Calculated properties

F-terminated m-HfO2(-111) (18.3 F nm⁻²), reaction Hf(acnac)* + 3 F* → Hf vacancy + HfF3(acnac)(g) (acnac = 4-iminopent-2-en-2-olate) at a top Hf atom (originally bonded to 6 F; already out on the surface, 6.3 Å from its lattice site), 1.31 nm² supercell with the surface rebuilt by ωB97M-V//r2SCAN+rVV10 (remark: not checked against measurements; the surface has many rebuilt forms, and lower ones may exist; the surface is metastable, as it has a lower form) -> desorption energy of the etch product 3.24 eV
α-AlF3(01-12) with one extra AlF3 formula unit, reaction Al(N2H4)2* + 3 F* → AlF3(N2H4)2(g) at the added Al atom (originally bonded to 5 F), surface unit cell of 1.92 nm² by r2SCAN+rVV10 (remark: not checked against measurements; a state may be metastable) -> desorption energy of the etch product 4.65 eV
LaCl3(10-10), reaction LaBr* + 2 Cl* → La vacancy + LaCl2Br(g) at a top La atom (originally bonded to 8 Cl), surface unit cell of 1.96 nm² by ωB97M-V//r2SCAN+rVV10 (remark: not checked against measurements) -> desorption energy of the etch product 5.47 eV
HfF4(100), reaction Hf(OiPr)3* + F* → Hf vacancy + HfF(OiPr)3(g) at a top Hf atom (originally bonded to 6 F), 1.52 nm² cell by rev-vdW-DF2//r2SCAN+rVV10 (remark: not checked against measurements; a state may be metastable) -> desorption energy of the etch product 3.10 eV
non-crystalline GaF3, reaction Ga(C2H5)3* → Ga vacancy + Ga(C2H5)3(g) at a top Ga atom (originally bonded to 5 F), surface unit cell of 1.39 nm² by HSE06-D3(BJ)//r2SCAN+rVV10 (remark: not checked against measurements; a state may be metastable; one site of one small amorphous model) -> desorption energy of the etch product 2.15 eV
SnF4(001), reaction Sn(tfac)* + 3 F* → Sn vacancy + SnF3(tfac)(g) (tfac = trifluoroacetylacetonate) at a top Sn atom (originally bonded to 6 F), surface unit cell of 1.65 nm² by ωB97M-V//r2SCAN+rVV10 (remark: not checked against measurements) -> desorption energy of the etch product 4.30 eV
β-ZrF4(100), reaction Zr(acnac)* + 3 F* → Zr vacancy + ZrF3(acnac)(g) (acnac = 4-iminopent-2-en-2-olate) at a top Zr atom (originally bonded to 6 F), 1.54 nm² cell by rev-vdW-DF2//r2SCAN+rVV10 (remark: not checked against measurements) -> desorption energy of the etch product 3.30 eV
clean bixbyite Y2O3(111), reaction YCl3(TMEDA)* + 3 H* (on O) → Y vacancy holding 3 H + YCl3(TMEDA)(g) (TMEDA = tetramethylethylenediamine) at a top Y atom (originally bonded to 5 O), surface unit cell of 1.94 nm² by r2SCAN+rVV10 (remark: not checked against measurements; a state may be metastable) -> desorption energy of the etch product 6.10 eV